{"compound": "YbPtGe", "space_group": "#62", "system": "(010) facet, thickness t = 6.5 Å", "method": "HISS", "electronic DOS in a window of about ±0.2 eV centered on the Fermi energy [states/eV per atom]": 0.570}
{"compound": "Sc₆ReO₁₂", "space_group": "#148", "system": "(112̄0) facet, thickness t = 9.2 Å", "method": "HISS", "calculated energy gap [eV]": 2.7}
{"compound": "ScPb₂BiO₆", "space_group": "#14", "system": "(010) facet, thickness t = 5.8 Å", "method": "LDA", "ionization energy [eV]": 5.6}
{"compound": "YNi2Al3", "space_group": "P6/mmm", "system": "neutral Y vacancy (18-fold site), 36-atom cell, from the pure elements", "method": "AM05", "remark": "doubtful: it includes the strain energy of another functional's geometry", "formation enthalpy [eV]": 4.4}
{"compound": "ordered Mg₀.₂₅Cd₀.₂₅Hg₀.₅Se", "space_group": "#121", "system": "Cu replacing Cd (Cu_Cd), substituted fraction x = 1/4", "method": "r²SCAN", "unit-cell edge length a [angstrom]": 6.056, "cell length c [angstrom]": 12.17, "avg. dopant–NN distance (4 neighbors) [angstrom]": 2.423, "relative change in mean atomic volume [%]": -2.127}
{"compound": "Ca₂Mg₅As₃N₂", "space_group": "#139", "system": "Sn replacing As (Sn_As) (12-fold site), substituted fraction x = 1/12", "method": "r²SCAN", "electronic DOS in a window of about ±0.4 eV centered on the Fermi energy [states/eV per atom]": 0.294}
{"compound": "Ga₂AlSb₃", "space_group": "#157", "system": "Te replacing Sb (Te_Sb) (next to 4 Ga), substituted fraction x = 1/18", "method": "GGA-PBEsol", "remark": "doubtful", "substitution energy [eV]": 0.2}
{"compound": "TaRh", "space_group": "#129", "system": "(001) facet, thickness t = 6.0 Å", "method": "r²SCAN", "remark": "doubtful", "electronic DOS in a window of about ±0.2 eV centered on the Fermi energy [states/eV per atom]": 1.052}